Calculated properties

orthorhombic In2 O6 Sn1 Zn1 (space group Ibca) / r2SCAN / density: 6.84 g/cm³ / energy above competing phases: 30 meV/atom / cohesive energy: 4.44 eV/atom